Crystal & Case & Functional & Remark & Single-atom (Einstein) wavenumber (stiffest axis, with all other atoms held) [cm-1] & Single-atom (Einstein) wavenumber (middle axis, with all other atoms held) [cm-1] & Single-atom (Einstein) wavenumber (softest axis, with all other atoms held) [cm-1] \\
\hline
aluminium nitride & Hᵢ–Zr_Al complex, charge 0, Cs symmetry, atom: the defect's H, with 2 Al, 1 Zr and 1 N as neighbours & DFT-r2SCAN & - & 1846 & 1441 & 1254 \\
gallium(III) nitride & Be_Ga–As_N complex, charge +1, Cs symmetry, atom: the defect's Be, with 3 N and 1 As as neighbours & DFT-r2SCAN & the structure may be metastable in r2SCAN; the structure changed as it relaxed & 633 & 622 & 565 \\